At the r²SCAN+rVV10 level, the reaction Hf(NMe2)4 → C8H23HfN4* + H* (by C-H scission; Hf(NMe2)4 = tetrakis(dimethylamido)hafnium) at a full inhibitor layer of acetylacetone (enol) (bound by Hacac → C5H7O2* + ½ H2; 2.5 per nm²), less one molecule per cell, on clean (0001) surface of ruthenium (supercell area of 1.57 nm²) shows a C–H distance between the reacting atoms in the transition state of 1.63 Å, a H–Ru distance between the reacting atoms in the transition state of 1.65 Å and a C–Ru distance between the reacting atoms in the transition state of 2.40 Å. At the r²SCAN+rVV10 level, the reaction Hf(NMe2)4 → C8H23HfN4* + H* (by C-H scission; Hf(NMe2)4 = tetrakis(dimethylamido)hafnium) at a full inhibitor layer of butyl(dimethylamino)dimethylsilane (bound by SiMe2(nBu)(NMe2) → SiC8H20N* + ½ H2; 1.3 per nm²) on clean (111) surface of copper (supercell area of 1.48 nm²) shows a C–H distance between the reacting atoms in the transition state of 2.04 Å, a H–Cu distance between the reacting atoms in the transition state of 1.71 Å and a C–Cu distance between the reacting atoms in the transition state of 2.78 Å. At the r²SCAN+rVV10 level, the reaction Hf(NMe2)4 → C8H23HfN4* + H* (by C-H scission; Hf(NMe2)4 = tetrakis(dimethylamido)hafnium) at a full inhibitor layer of 3-hexyne (bound by hexyne → C6H9* + ½ H2; 3.3 per nm²) on clean (110) surface of molybdenum (supercell area of 1.54 nm²) shows a C–H distance between the reacting atoms in the transition state of 1.73 Å, a H–Mo distance between the reacting atoms in the transition state of 1.86 Å and a C–Mo distance between the reacting atoms in the transition state of 2.42 Å. At the r²SCAN+rVV10 level, the reaction HfCp(OMe)3 → C8H13HfO3* + H* (by C-H scission; HfCp(OMe)3 = (cyclopentadienyl)trimethoxohafnium) at a full inhibitor layer of bis(dimethylamino)dimethylsilane (bound by SiMe2(NMe2)2 → SiC4H12N* + C2H6N*; 1.3 per nm²) on clean (110) surface of tungsten (supercell area of 1.48 nm²) shows a C–H distance between the reacting atoms in the transition state of 1.57 Å, a H–W distance between the reacting atoms in the transition state of 1.81 Å and a C–W distance between the reacting atoms in the transition state of 2.42 Å.